YScIn2N4(11-20) [R-3m, #166], t_film = 6.7 Å by PBEsol => E_vac − E_CBM 3.8 eV
alpha-quartz SiO2(0001) [P3121, #152], t_film = 5.5 Å by LDA => ionization potential 8.5 eV; vs experiment: SiO2 (amorphous): ionisation energy 9.4 eV
MoSiC2 [P3m1, #156] by SevenNet-0 (machine-learned potential) => modulus of rigidity (Hill average) 48.75 GPa, VRH Young's modulus 134.9 GPa, elastic stiffness coefficient c11 270.7 GPa, elastic stiffness coefficient c12 134.6 GPa, elastic stiffness coefficient c13 157.8 GPa, elastic stiffness coefficient c33 317.2 GPa
HgBrI [P-4m2, #115] by MACE-MPA-0+D3(BJ) (machine-learned potential) => elastic stiffness coefficient c44 5.78 GPa
Ge2Si [P3m1], neutral Ge vacancy (site 7 of 8), 48-atom cell by SCAN (remark: doubtful) => net magnetic moment of the simulation cell (spin only) 0.222 μ_B, maximum site-projected spin moment 0.079 μ_B
Pt2Bi3Sb(0001) [R-3, #148], t_film = 11.9 Å by optB88-vdW (remark: doubtful: it includes the strain energy of another functional's geometry) => γ_surf 1.1 J/m^2
Y3NbO7 [Cmcm, #63] by SevenNet-0+D3(BJ) (machine-learned potential) => modulus of rigidity (Hill average) 74.83 GPa, VRH Young's modulus 190.5 GPa, maximum phonon frequency at Γ (simulation cell) 851.8 cm^-1; vs experiment: Y3NbO7 (Fm-3m): Young's modulus 236 GPa
Ta3Zr2NbN3 [Cm, #8] by PBEsol => volume 14 A^3/atom